First-principles data

* Al/Al(111), single adatom at an A-type step with alternating Al and Sb edge atoms: r2SCAN+rVV10 (remark: the adatom is metastable, as it's lower once it enters or rearranges the surface; the added element's arrangement is assumed) nearest-neighbor Al distance at the step foot 2.71 angstrom, absolute Hirshfeld spin magnetic moment at the base of the step 0.00 μB